DFT results

wurtzite aluminum nitride, Ti substituting for Al (Ti_Al), defects of charge +1 at 1×10²⁰ cm⁻³, no scattering by free electrons or holes, mean over crystal directions; PBEsol (partly with r2SCAN force constants) + T-matrix and Boltzmann transport (remark: the same calculation in r2SCAN missed its lab check on dopants that give free carriers; the defect's scattering is probably a little low); κ_lat(200 K) 342 W/m·K; κ_lat(400 K) 153 W/m·K; κ_lat(600 K) 99.4 W/m·K
diamond cubic Si in Fd-3m, interstitial H, charge +1, no free-carrier scattering, 1e20 defects/cm³; r2SCAN + T-matrix and Boltzmann transport (remark: this method missed its lab check on dopants that give free carriers; rough, as an atom is too loosely held to be harmonic); κ_lat(200 K) 209 W/m·K; κ_lat(400 K) 91.5 W/m·K; κ_lat(600 K) 59.0 W/m·K
3C-SiC in F-43m, Ti on Si's site, neutral, 1e20 defects/cm³; r2SCAN + T-matrix and Boltzmann transport (remark: this method missed its lab check; may not be converged in the phonon mesh); κ_lat(200 K) 435 W/m·K; κ_lat(400 K) 213 W/m·K; κ_lat(600 K) 145 W/m·K
C in Fd-3m, La on C's site, charge +1, no free-carrier scattering, 1e20 defects/cm³; r2SCAN + T-matrix and Boltzmann transport (remark: this method missed its lab check on dopants that give free carriers); κ_lat(200 K) 511 W/m·K; κ_lat(400 K) 342 W/m·K; κ_lat(600 K) 317 W/m·K
zinc-blende indium phosphide, Sb substituting for In (Sb_In), electrically neutral, 1x10^20 defects/cc; PBEsol (partly with r2SCAN force constants) + T-matrix and Boltzmann transport (remark: the same calculation in r2SCAN missed its lab check; from a small supercell, whose images affect the defect strongly; the force constants are rough); κ_lat(200 K) 20.5 W/m·K; κ_lat(400 K) 12.2 W/m·K; κ_lat(600 K) 8.49 W/m·K
α-Al2O3 in R-3c, Sn on Al's site, charge -1, no free-carrier scattering, 1e20 defects/cm³, averaged over directions; r2SCAN + T-matrix and Boltzmann transport (remark: this method missed its lab check on dopants that give free carriers; the defect's scattering is probably a little low; may not be converged in the phonon mesh); κ_lat(200 K) 41.4 W/m·K; κ_lat(400 K) 20.1 W/m·K; κ_lat(600 K) 14.1 W/m·K
zinc-blende aluminum arsenide in No. 216, B substituting for Al (B_Al), electrically neutral, 1x10^20 defects/cc; HSE06 (partly with r2SCAN force constants) + T-matrix and Boltzmann transport (remark: the same calculation in r2SCAN missed its lab check); κ_lat(200 K) 81.3 W/m·K; κ_lat(400 K) 43.2 W/m·K; κ_lat(600 K) 29.5 W/m·K
indium gallium zinc oxide (ZnInGaO4) in No. 160, Y substituting for Zn (Y_Zn), ordered host, defect charge +1, defect density 1E20/cm³, carrier scattering of phonons omitted, direction-averaged; HSE06 (partly with r2SCAN force constants) + T-matrix and Boltzmann transport (remark: the same calculation in r2SCAN missed its lab check on dopants that give free carriers; the defect's scattering is probably a little low; the real, disordered material conducts heat much less well); κ_lat(200 K) 34.3 W/m·K; κ_lat(400 K) 15.5 W/m·K; κ_lat(600 K) 10.1 W/m·K
zinc-blende aluminum phosphide, Ta substituting for Al (Ta_Al), charge state 0, 2 unpaired spins, defect concentration 1e20 cm⁻³; HSE06 (partly with r2SCAN force constants) + T-matrix and Boltzmann transport (remark: the same calculation in r2SCAN missed its lab check; leaves out scattering by the defect's spin or reorientation); κ_lat(200 K) 50.7 W/m·K; κ_lat(400 K) 31.8 W/m·K; κ_lat(600 K) 23.2 W/m·K
hexagonal gallium nitride, interstitial B atom (B_i), defects of charge +3 at 1×10²⁰ cm⁻³, no scattering by free electrons or holes, mean over crystal directions; HSE06 (partly with r2SCAN force constants) + T-matrix and Boltzmann transport (remark: the same calculation in r2SCAN missed its lab check on dopants that give free carriers; the defect's scattering is probably a little low; from a small supercell, whose images affect the defect strongly); κ_lat(200 K) 96.3 W/m·K; κ_lat(400 K) 56.2 W/m·K; κ_lat(600 K) 42.6 W/m·K
β-gallium oxide in No. 12, Si substituting for Ga (Si_Ga), tetrahedrally coordinated Ga site, charge state +1, free-carrier scattering neglected, defect concentration 1 × 10²⁰ cm⁻³, directionally averaged; r2SCAN + T-matrix and Boltzmann transport (remark: this method missed its lab check on dopants that give free carriers; the defect's scattering is probably a little low); κ_lat(200 K) 26.2 W/m·K; κ_lat(400 K) 12.3 W/m·K; κ_lat(600 K) 8.12 W/m·K
rock-salt magnesium oxide, interstitial H atom (H_i), q = +1, defect density 1×10²⁰ cm⁻³, without phonon-carrier scattering; PBEsol (partly with r2SCAN force constants) + T-matrix and Boltzmann transport (remark: the same calculation in r2SCAN missed its lab check on dopants that give free carriers; the defect's scattering is probably a little low); κ_lat(200 K) 61.3 W/m·K; κ_lat(400 K) 32.4 W/m·K; κ_lat(600 K) 21.3 W/m·K
tetragonal germanium dioxide, N substituting for O (N_O), defects of charge -1 at 1×10²⁰ cm⁻³, no scattering by free electrons or holes, mean over crystal directions; HSE06 (partly with r2SCAN force constants) + T-matrix and Boltzmann transport (remark: the same calculation in r2SCAN missed its lab check on dopants that give free carriers; the defect's scattering is probably a little low); κ_lat(200 K) 87.5 W/m·K; κ_lat(400 K) 35.2 W/m·K; κ_lat(600 K) 22.2 W/m·K
alpha-beryllium oxide, Si substituting for Be (Si_Be), neutral defects, 1 × 10²⁰ cm⁻³, directionally averaged; HSE06 (partly with r2SCAN force constants) + T-matrix and Boltzmann transport (remark: the same calculation in r2SCAN missed its lab check); κ_lat(200 K) 159 W/m·K; κ_lat(400 K) 117 W/m·K; κ_lat(600 K) 90.1 W/m·K
boron nitride (BN) in No. 216, Hf substituting for B (Hf_B), q = +1, defect density 1×10²⁰ cm⁻³, without phonon-carrier scattering; r2SCAN + T-matrix and Boltzmann transport (remark: this method missed its lab check on dopants that give free carriers; the defect's scattering is probably a little low); κ_lat(200 K) 259 W/m·K; κ_lat(400 K) 249 W/m·K; κ_lat(600 K) 226 W/m·K
bixbyite indium oxide, Mg substituting for In (Mg_In), In(C2) site, q = -1, without phonon-carrier scattering, n_def = 1e20 cm⁻³; HSE06 (partly with r2SCAN force constants) + T-matrix and Boltzmann transport (remark: the same calculation in r2SCAN missed its lab check on dopants that give free carriers; the defect's scattering is probably a little low); κ_lat(200 K) 20.3 W/m·K; κ_lat(400 K) 8.93 W/m·K; κ_lat(600 K) 6.04 W/m·K
wurtzite zinc oxide in No. 186, F substituting for O (F_O), defects of charge +1 at 1×10²⁰ cm⁻³, no scattering by free electrons or holes, mean over crystal directions; PBEsol (partly with r2SCAN force constants) + T-matrix and Boltzmann transport (remark: the same calculation in r2SCAN missed its lab check on dopants that give free carriers; the defect's scattering is probably a little low); κ_lat(200 K) 62.0 W/m·K; κ_lat(400 K) 27.9 W/m·K; κ_lat(600 K) 17.2 W/m·K
monoclinic hafnium oxide in No. 14, interstitial H atom (H_i), defects of charge +1 at 1×10²⁰ cm⁻³, no scattering by free electrons or holes, mean over crystal directions; HSE06 (partly with r2SCAN force constants) + T-matrix and Boltzmann transport (remark: the same calculation in r2SCAN missed its lab check on dopants that give free carriers; the defect's scattering is probably a little low; the host's anharmonic force constants fit less well than usual); κ_lat(200 K) 20.0 W/m·K; κ_lat(400 K) 9.21 W/m·K; κ_lat(600 K) 6.20 W/m·K
zinc-blende GaAs in F-43m, P on Ga's site, charge +1, 1 unpaired electron, no free-carrier scattering, 1e20 defects/cm³; PBEsol (partly with r2SCAN force constants) + T-matrix and Boltzmann transport (remark: the same calculation in r2SCAN missed its lab check on dopants that give free carriers; the defect's scattering is probably a little low; leaves out scattering by the defect's spin or reorientation; from a small supercell, whose images affect the defect strongly); κ_lat(200 K) 25.8 W/m·K; κ_lat(400 K) 15.0 W/m·K; κ_lat(600 K) 10.6 W/m·K
zinc-blende boron phosphide, H substituting for P (H_P), neutral charge state, relaxed off-site H, defect density 1e20 cm^-3; r2SCAN + T-matrix and Boltzmann transport (remark: this method missed its lab check); κ_lat(200 K) 240 W/m·K; κ_lat(400 K) 120 W/m·K; κ_lat(600 K) 88.3 W/m·K
diamond-cubic germanium in No. 227, interstitial Fe atom (Fe_i), q = +1, S = 3/2, without phonon–carrier scattering, n_def = 1×10²⁰ cm⁻³; r2SCAN + T-matrix and Boltzmann transport (remark: this method missed its lab check on dopants that give free carriers; leaves out scattering by the defect's spin or reorientation; rough, as its electronic state depends on the k-points; rough, as an atom is too loosely held to be harmonic); κ_lat(200 K) 45.0 W/m·K; κ_lat(400 K) 26.6 W/m·K; κ_lat(600 K) 19.0 W/m·K
zinc-blende Ge0.5Si0.5, Bi substituting for Ge (Bi_Ge), ordered model, q = +1, n_def = 1×10²⁰ cm⁻³, without phonon-carrier scattering; PBEsol (partly with r2SCAN force constants) + T-matrix and Boltzmann transport (remark: the same calculation in r2SCAN missed its lab check on dopants that give free carriers; the real, disordered material conducts heat much less well); κ_lat(200 K) 55.1 W/m·K; κ_lat(400 K) 32.8 W/m·K; κ_lat(600 K) 24.2 W/m·K
3C-gallium phosphide, interstitial H atom (H_i), q = -1, defect density 1×10²⁰ cm⁻³, without phonon-carrier scattering; PBEsol (partly with r2SCAN force constants) + T-matrix and Boltzmann transport (remark: the same calculation in r2SCAN missed its lab check on dopants that give free carriers; the defect's scattering is probably a little low; may not be converged in the phonon mesh); κ_lat(200 K) 49.7 W/m·K; κ_lat(400 K) 28.0 W/m·K; κ_lat(600 K) 19.9 W/m·K
zinc-blende InAs in F-43m, Er on In's site, neutral, 1e20 defects/cm³; r2SCAN + T-matrix and Boltzmann transport (remark: this method missed its lab check; the host's gap nearly or wholly closes in this functional); κ_lat(200 K) 19.3 W/m·K; κ_lat(400 K) 10.6 W/m·K; κ_lat(600 K) 7.20 W/m·K